Within r²SCAN ΔSCF on r²SCAN+rVV10 geometries, a surface Ni atom (bonded to 9 Ni, and to C of the adsorbate; 0.1 Å above the adsorbate-free surface's top heavy atom; one of 6 alike) beside reacted Mo(CO)6 (split into C5MoO5 (on Ni) and CO (on Ni)) on bare Ni(111) (coverage 1.20 per nm²) (remark: its lab check passed, but had no case like this; other products may be lower; about the mean of a spin-split line) is found to have a ΔEB(Ni 2p3/2) relative to the substrate line of 0.07 eV, an initial-state contribution to the substrate-referenced nickel 2p3/2 binding-energy shift of -0.41 eV and a final-state contribution to the Ni 2p3/2 core-level shift relative to the substrate peak of 0.48 eV.